## Ge(111), with one H on each top Ge atom, etch step F2(g) → F (on a further Ge) + F (on the site's own Ge), with the surface's Ge-Ge and Ge-Ge (the named bond) parted, and Ge-H formed (the first reaction of F2 near the Ge-Ge back bond of (*Ge)3GeH), 1.25 nm² cell
r2SCAN+rVV10 results
change in outward dipole moment per cell from the initial surface to the adsorbed products: -0.37 e Å

## polar o-HfO₂ co-doped on the cation sublattice with Al (12.5%) and W (6.25%), unstressed, one Hf₂₆Al₄W₂O₆₄ SQS, uniform polarization inversion, SA-type oxygen displacement across the cation planes, Pbcm structure on the path
HSE06 on r2SCAN+rVV10 geometries results
computed energy gap (at the transition state): 3.27 eV